First-principles data

lead selenide (PbSe) in Fm$\bar{3}$m, 1/2[1$\bar{1}$0](111) slip
functional: HSE06 on r2SCAN geometries
remark: not checked against measurements; the crystal is soft or unstable, so it depends on the cell's height
unstable stacking fault energy γ$_{usf}$ with in-plane relaxation also allowed: 289 mJ/m²

the gas-phase dissociative ionization e⁻ + GeCl(OH) → Ge(OH) + Cl⁺ + 2 e⁻
functional: ωB97M-V//ωB97X-D3(BJ)
remark: not checked against measurements
E$_{th}$ (thermochemical, 0 K): 17.29 eV

TiN(001)/a-HfO$_2$/TiN(001) stack with 5.2 extra O atoms per nm², Hf atom (bonded to 7 O at 2.03 to 2.82 Å; 3.0 Å from the defect's centre; 2.8 Å into the amorphous HfO2 from the electrode's outer plane) at F on N's site (in the electrode's outer plane) in a stack
functional: LAK ΔSCF on r2SCAN geometries
remark: atoms' shifts narrowly missed their lab check; one small model of the interface; the stack has a lower, rebuilt form; includes a wider rearrangement of the stack; atoms move off their sites; a final state screened by an electron from the metal, up to 1 eV under the poorly screened one; the shift's zero is unsure by a few tenths of an eV; the frozen core made Hf's shifts 21% too large in test molecules
shift in the hafnium 4f core-electron binding energy from its mean between 3 and 5.5 Å from the metal in defect-free amorphous HfO$_2$: 0.31 eV

amorphous indium gallium oxide with an atomic In:Ga ratio of 3:1, Ga atom (neighbours O at 1.81, 1.81, 1.87 and 1.88 Å; nearest metal In at 2.98 Å), melt-quench model no. 2, without defects
functional: r2SCAN meta-GGA
remark: not checked against measurements; a learned potential made the glass
initial-state chemical shift of the Ga 1s binding energy from its mean in the defect-free film: -0.37 eV

isolated Ti adatom on Cu(111)
functional: transition-state theory on r2SCAN+rVV10
remark: this method missed its lab check on barriers; only a scale, as the barrier is under 3 kT
per-path rate constant for hopping in the lowest-barrier direction at 25 °C: 1.2e+12 s⁻¹
per-path rate constant for hopping in the lowest-barrier direction at 100 °C: 1.3e+12 s⁻¹
per-path rate constant for hopping in the lowest-barrier direction at 250 °C: 1.4e+12 s⁻¹
per-path rate constant for hopping in the lowest-barrier direction at 400 °C: 1.4e+12 s⁻¹

Rh_2 on clean Si(100)-p(2×2) with buckled dimers, energetically lowest form found, including reactive binding to the surface
functional: DFT (PBEsol)
remark: the same calculation in r2SCAN+rVV10 missed its lab check; an atom lies within the surface; includes the cost of raising sunken adatoms to the surface; it reacts with the surface, and a lower structure may well be missing
energy released per atom when isolated adatoms aggregate into the cluster (positive if exothermic): -0.03 eV

amorphous SiO$_2$ with a methylated surface, used as a model of SiOCH, having 2.8 Si-CH$_3$ and 1.4 OH per square nanometer, reaction O-H* + HfCp2Cl2 → O-Hf(C5H5)Cl2* + CpH (HfCp2Cl2 = dichlorobis(cyclopentadienyl)hafnium), 1.45 nm² periodic slab model
functional: optB88-vdW//r2SCAN+rVV10
remark: not checked against measurements; one patch of a glass that a learned potential made; the slab may have a lower form
energy change of reaction from isolated reactants to adsorbed products: -1.22 eV
ΔE, separated reactants → separated products: -0.71 eV
energy of the separated products relative to the separated reactants, with surface annealing: -0.84 eV
energy cost of desorbing the volatile by-product: 0.51 eV

the gas-phase reaction Mo(O)HBr2 → MoOBr + HBr
functional: CCSD(T)//PBE0-D3(BJ)
remark: not checked against measurements
reaction enthalpy change, ΔH$_{rxn}$ (298 K): 251.6 kJ mol⁻¹

monoclinic hafnia, C–In defect pair (C$_\text{O}$–In$_\text{Hf}$), net charge +3, oxygen site of coordination number 3, defect symmetry C1
functional: RPBE at r2SCAN's lattice
remark: the structure may be metastable in r2SCAN
mean separation of the defect's carbon atom from 3 neighbouring oxygen atoms: 1.423 Å

short-circuited CoSi$_2$/o-ZrO$_2$/CoSi$_2$ heterostructure (polar Pca2_1 phase, Co-terminated electrodes, all layers (001)-oriented), 8 cation planes thick, fluorite-type CoSi2 strained to fit the film, abrupt single-domain model, polarization counted from cubic fluorite, at the interface that the polarization points toward
functional: r2SCAN+rVV10
remark: not checked against measurements; the film reconstructed here
areal density of contacts between zirconium in the film and silicon in the electrode: 3.8 per nm²
minimum distance between Zr in the film and Si in the electrode: 3.43 Å
mean contact distance d(Zr_film–Si_electrode): 3.43 Å

polar orthorhombic HfO$_2$ (No. 29) with 3.12% of the anions replaced by N and 1.56% of the O sites vacant to balance charge, single-domain (111)-oriented film, 0% biaxial strain, Hf$_{32}$O$_{61}$N$_2$ supercell, axis 1 along the long axis, axis 3 along the polarization referenced to fluorite
functional: r2SCAN+rVV10
remark: not checked against measurements
second-order elastic constant C44: 93 GPa
second-order elastic constant C55: 93 GPa
second-order elastic constant C66: 130 GPa

polar orthorhombic (Pca21) HfO2 with Ce on 6.25% of the cation sites, with the dopants filling adjacent cation planes in turn, normal to the polar phase's c axis, stress-free, Hf30Ce2O64 cell, uniform polarization reversal with the polar and spacer layers swapping roles
functional: r2SCAN+rVV10
remark: another path to the same state is lower
volume per cation at the transition state: 35.67 Å^3
calculated electronic band gap (at the transition state): 2.51 eV

antipolar orthorhombic (Pbca) HfO2 with Al on 12.5% of the cation sites and compensating vacancies on 3.12% of the O sites, with the dopants filling adjacent cation planes in turn, normal to the polar phase's b axis, stress-free, Hf28Al4O62 cell
functional: r2SCAN+rVV10
average Bader charge of Al: 2.59 e
average Bader charge of Hf: 2.72 e
average Bader charge of O: -1.40 e

clean ruthenium (0001) surface, tricarbonyl(1,3-cyclohexadiene)ruthenium adsorbed on a full inhibitor layer of ethanol (bound by EtOH → C2H5O* + ½ H2; 5.7 per nm²), less one molecule per cell,, in-plane cell area 1.57 nm², pressure of the gas 10 Pa
functional: transition-state theory on rev-vdW-DF2//r2SCAN+rVV10
remark: not checked against measurements; it binds more strongly between the inhibitors; with estimated vibrations
base-10 logarithm of the equilibrium fractional coverage of the intact adsorbate at 250 °C, without reactions: -9.2

amorphous In-Ga-Zn-O (In:Ga:Zn = 3:1:2), In atom (neighbours O at 2.13, 2.17, 2.17, 2.17, 2.22 and 2.27 Å; nearest metal Zn at 2.91 Å), melt-quench model no. 2, without defects
functional: LAK ΔSCF on r2SCAN geometries
remark: not checked against measurements; a learned potential made the glass
In 3d core-level binding energy shift relative to the In average in the defect-free film: -0.24 eV

threefold-coordinated N with a dangling bond (bonded to two Al and one Ga) near Si$_3$N$_4$/Al$_{0.25}$Ga$_{0.75}$N interfaces on polar Al$_{0.25}$Ga$_{0.75}$N faces, 0.8 Å into the Al0.25Ga0.75N from interface 2, the N face, (000-1), of Al0.25Ga0.75N against Si3N4, total charge 0, reaction: N-H + H′2 → N-H′ + HH′
functional: r2SCAN+rVV10
remark: one path at one site in one model; an end point may not be fully relaxed; not checked against measurements
relative energy of the initial configuration (zero: neutral passivated defect alone + gaseous H$_2$): 0.24 eV

Co in Fm-3m, O migration by the interstitial mechanism, ferromagnetic, under 1 bar each of H2O and H2, as if the solution stayed dilute and no compound formed
functional: RPBE + harmonic transition-state theory
remark: this method missed its lab check on diffusivities
common logarithm of the permeability coefficient in atoms per metre per second at 100 °C: -23.4
common logarithm of the permeability coefficient in atoms per metre per second at 400 °C: -3.8
common logarithm of the permeability coefficient in atoms per metre per second at 800 °C: 5.4

the gas-phase reaction Hf(CH3O)3Cp + cyclo[OSiH2OSiH2] → Hf(OSiH2OSiH2OCH3)(CH3O)2Cp, second reactant: a molecular model of a siloxane ring of two Si; surface modeled: silica
functional: ωB97X-D3(BJ)
Hf–O distance in the product (broken bond): 3.62 Å
product Mayer bond order for the broken hafnium–oxygen bond: 0.03
newly formed Hf–O bond distance in the product: 1.99 Å
Mayer bond order of the new Hf-O bond in the product: 0.86
newly formed Si–O bond distance in the product: 1.64 Å
Mayer bond order of the new Si-O bond in the product: 1.15

rocksalt magnesium oxide, C interstitial defect (C$_\text{i}$), best-case growth conditions for incorporation, μ_C = 0 eV with the elemental standard state as zero
functional: r2SCAN with HSE06 band edges
remark: a lower state may be missing; an unsure finite-size correction; not checked against measurements
formation energy (charge +4, Fermi level at VBM): -1.59 eV

(0001) surface of GaN, hydrogen-terminated away from the reaction site, reaction AlCH3(g) + NH2* → NH(AlH(CH3))* (insertion in a surface bond) at a surface Ga atom, H on 3 of every 4 surface atoms, including a neighbouring Ga, 1.05 nm² slab cell
functional: transition-state theory on r2SCAN+rVV10
remark: not checked against measurements; a higher saddle may lie on the way; the surface rearranged as it relaxed
base-10 logarithm of the rate constant (s⁻¹) at 700 °C, with the adsorbed state as the initial state: 3.4
base-10 logarithm of the rate constant (s⁻¹) at 900 °C, with the adsorbed state as the initial state: 5.1
base-10 logarithm of the rate constant (s⁻¹) at 1100 °C, with the adsorbed state as the initial state: 6.2

sinoite (disilicon dinitride oxide), Al–vacancy defect pair (Al$_\text{Si}$–V$_\text{N}$), charge +1, spin 1/2, about C1 symmetry, nucleus: Al with 1 O at 1.67 Å and 2 N at 1.78 Å, part of the defect, 3.67 Å from the atom with the most spin
functional: DD-PBE0 on HSE06 geometries
remark: this charge is never the stable one; not fully relaxed
quadrupole coupling constant C$_Q$(²⁷Al): 30.9 MHz
net spin within the atom's Voronoi cell: 0.016 electrons

reaction Mo(cyclo[CCHCHCHCH])* → Mo* + cyclo[CCHCHCHCH]* on Si-terminated tetragonal MoSi2(112)
functional: harmonic transition-state theory on r2SCAN+rVV10//rev-vdW-DF2
remark: the same calculation in rev-vdW-DF2 missed its lab check on barriers
log10(k$_1$/s⁻¹), forward step, T = 200 °C: -20.9
log10(k$_1$/s⁻¹), forward step, T = 300 °C: -14.7
log10(k$_1$/s⁻¹), forward step, T = 400 °C: -10.4
log10(k$_{rev}$/s⁻¹) at 300 °C, per site at unit coverages: 4.2

pristine Si–O bond near the a-SiO$_2$/a-InGaZnO$_4$ interface (structural model 2), 2.1 Å into the amorphous SiO2 from interface 1, total charge 0, reaction: Si-O + HF → Si-F + H-O
functional: r2SCAN+rVV10
remark: one path at one site in one model; may include a change elsewhere in the stack; not checked against measurements
activation energy of the forward reaction: 1.95 eV
reverse activation energy: 0.79 eV
reaction energy ΔE$_r$ (E$_{FS}$ − E$_{IS}$): 1.16 eV

GaN (wurtzite), In content 16.7% of cation sites, (0001) film, 0% epitaxial strain, one Ga$_{40}$In$_8$N$_{48}$ SQS supercell, single-domain state
functional: r2SCAN meta-GGA
remark: the same calculation in r2SCAN+rVV10 missed its lab check
effective piezoelectric coefficient d$_{33}$,f of a clamped film along the film normal: 2.32 pm/V

amorphous In-Ga-Zn-O (In:Ga:Zn = 1:2:1), Zn atom (neighbours O at 1.92, 1.94, 2.05 and 2.23 Å; nearest metal Zn at 2.90 Å; 2.14 Å from the defect) at an O vacancy (charge +1; the missing O was bonded to 1 In, 1 Ga and 1 Zn; nearest metals Ga at 1.9 Å, In at 2.1 Å, Zn at 2.1 Å, Zn at 3.4 Å and Ga at 3.5 Å)
functional: HSE06 on r2SCAN geometries
remark: a learned potential made the glass; this form is never the stable one in HSE06
s-projected atomic spin population (PAW sphere): 0.006 electrons
p-orbital spin population in the atom's PAW sphere: 0.007 electrons
d-orbital spin population in the atom's PAW sphere: 0.004 electrons

a-Si$_3$N$_4$ with an areal density of 4.3 per nm² for NH$_2$ and 4.3 per nm² for NH, TiCl4 adsorbed on a full inhibitor layer of acetylacetone (enol) (bound by Hacac + NH2* → C5H7O2* + NH3; 3.4 per nm²), less one molecule per cell,, in-plane cell area 1.16 nm², pressure of the gas 10 Pa
functional: transition-state theory on rev-vdW-DF2//r2SCAN+rVV10
remark: not checked against measurements; one patch of a glass that a learned potential made; the slab has a lower form; with estimated vibrations
base-10 logarithm of the equilibrium fractional coverage of the intact adsorbate at 250 °C, without reactions: -5.3

the gas-phase ion-pair formation e⁻ + GeOCl2 → GeCl2⁺ + O⁻ + e⁻
functional: ωB97M-V//ωB97X-D3(BJ)
remark: not checked against measurements; unsure, as CCSD(T) disagrees
E$_{th}$ (thermochemical, 0 K): 11.81 eV

bond scission in SiH$_2$I$_2$* yielding SiHI$_2$* + H* on Si-terminated CoSi$_2$(111) after adsorption of an additional 16.1 Si atoms nm⁻², periodic surface cell of 1.12 square nanometres
functional: optB88-vdW//rev-vdW-DF2
remark: the same calculation in rev-vdW-DF2 missed its lab check on clean surfaces' barriers
activation barrier relative to the adsorbed reactant: 0.58 eV
transition-state energy relative to the separately adsorbed products: 1.43 eV
E$_{TS}$ relative to the gas-phase reactant: -0.04 eV

tetragonal (P42/nmc) HfO2 with Ba on 3.12% of the cation sites and compensating vacancies on 1.56% of the O sites, clamped to the polar phase's (001) plane at +2% biaxial strain, in its own lowest orientation, one quasi-random Hf31BaO63 cell
functional: r2SCAN+rVV10
remark: the tetragonal cell is distorted, and is tetragonal only on average
effective CN of Ba: 7.8
mean interatomic distance from Ba to its bonded neighbors: 2.645 Å
effective CN of Hf: 6.2
mean interatomic distance from Hf to its bonded neighbors: 2.124 Å
effective CN of O: 3.1
mean interatomic distance from O to its bonded neighbors: 2.129 Å

gas-phase dissociative electron attachment e⁻ + AlMe2(SMe) → AlMe2 + SMe⁻
functional: PBE0-D3(BJ)//ωB97X-D3(BJ)
remark: not checked against measurements
E$_{th}$ (thermochemical, 0 K): 2.11 eV

B2 ruthenium aluminide, substitutional Ta impurity at the Al site (Ta$_\text{Al}$)
functional: r2SCAN meta-GGA
remark: not checked against measurements
isotropic elastic dipole (positive for lattice expansion): 7.2 eV

thermal ALD of TiSi on Si-terminated TiSi(210) (axes b < c < a) from TiCl4, then SiH4, doses: 10 Pa for 2 s then 100 Pa for 10 s, with 5 s purges
functional: a mean-field microkinetic model on optB88-vdW//rev-vdW-DF2 (worse than guessing on published processes)
remark: this model missed its lab check; some by-products' volatility is assumed; self-limited growth, off the film's composition
net GPC (Si, 400 °C): 0.45 atoms/nm²
net GPC (Ti, 400 °C): 0.23 atoms/nm²